Task: estimate the HSEsol result for orthorhombic HfAuAl (space group Amm2).
Answer: cell volume per atom 17.7 Å3/atom

Q: What does BLYP give for orthorhombic ZrHfTiO (space group Immm)?
A: The cell volume per atom is 16.8 Å3/atom.